Calculated properties

We ran r2SCAN+D3(BJ) on SOCl₂ (P2₁/m, #11) (at 1 GPa) and found that its d_max from Cl to its first coordination shell is 2.107 Å and its relative volume change is -8.855 %.